Simulation summary

[HSE06 on r²SCAN geometries] InGaZnO4 (amorphous, low density, 5.24 g/cm³), In atom (neighbours O at 2.05, 2.10, 2.11, 2.13 and 2.14 Å; nearest metal In at 3.19 Å; 3.24 Å from the defect) at interstitial H (charge 0; as H on metal; nearest metals Zn at 1.8 Å, Ga at 3.1 Å, Zn at 3.2 Å, In at 3.2 Å and In at 3.3 Å) (remark: a learned potential made the glass; this method's Ga and In couplings were 30 to 70% too small in two measured radicals; the isotropic part lacks core polarization; this form is never the stable one in HSE06): ¹¹⁵In isotropic hyperfine coupling constant = -30.3 MHz, principal value of A(¹¹⁵In) with the smallest magnitude = -28.6 MHz, ¹¹⁵In A-tensor principal value (middle by absolute value) = -29.9 MHz, principal ¹¹⁵In hyperfine coupling constant of greatest magnitude = -32.2 MHz
[HSE06 on r²SCAN geometries] amorphous In-Ga oxide (In:Ga = 1:2), In atom (neighbours O at 2.07, 2.09, 2.13, 2.13, 2.21 and 2.53 Å; nearest metal Ga at 3.01 Å; 3.4 Å from the defect) at an O vacancy (charge +1; the missing O was bonded to 3 Ga; nearest metals Ga at 1.9 Å, Ga at 2.0 Å, Ga at 2.5 Å, In at 3.2 Å and Ga at 3.3 Å) (remark: not checked against measurements; a learned potential made the glass; it may ionize in a larger cell; this method's Ga and In couplings were 30 to 70% too small in two measured radicals; the isotropic part lacks core polarization; this form is never the stable one in HSE06): ¹¹⁵In isotropic hyperfine coupling constant = 90.0 MHz, principal value of A(¹¹⁵In) with the smallest magnitude = 88.0 MHz, ¹¹⁵In A-tensor principal value (middle by absolute value) = 89.0 MHz, principal ¹¹⁵In hyperfine coupling constant of greatest magnitude = 93.0 MHz
[LAK on r²SCAN geometries] amorphous InGaO_x (In/Ga = 1/5), In atom (neighbours O at 2.08, 2.09, 2.14, 2.19 and 2.43 Å; nearest metal Ga at 3.33 Å; 3.09 Å from the defect) at interstitial H (charge 0; as H on metal; nearest metals Ga at 2.1 Å, Ga at 2.2 Å, Ga at 2.9 Å, Ga at 2.9 Å and In at 3.1 Å) (remark: a learned potential made the glass; the structure isn't a minimum in HSE06; the isotropic part lacks core polarization; this form is never the stable one in HSE06): ¹¹⁵In isotropic hyperfine coupling constant = -51.1 MHz, principal value of A(¹¹⁵In) with the smallest magnitude = -49.2 MHz, ¹¹⁵In A-tensor principal value (middle by absolute value) = -49.5 MHz, principal ¹¹⁵In hyperfine coupling constant of greatest magnitude = -54.6 MHz
[LAK on r²SCAN geometries] amorphous In-Ga-Zn-O (In:Ga:Zn = 1:1:4), In atom (neighbours O at 2.00, 2.09, 2.10 and 2.11 Å; nearest metal Zn at 3.15 Å; 2.5 Å from the defect) at an O vacancy (charge +1; the missing O was bonded to 1 In, 1 Ga and 2 Zn; nearest metals Ga at 1.8 Å, Zn at 2.2 Å, In at 2.5 Å, Zn at 2.6 Å and Zn at 3.2 Å) (remark: not checked against measurements; a learned potential made the glass; the isotropic part lacks core polarization; this form is never the stable one in HSE06): ¹¹⁵In isotropic hyperfine coupling constant = 16.5 MHz, principal value of A(¹¹⁵In) with the smallest magnitude = 12.7 MHz, ¹¹⁵In A-tensor principal value (middle by absolute value) = 14.0 MHz, principal ¹¹⁵In hyperfine coupling constant of greatest magnitude = 22.8 MHz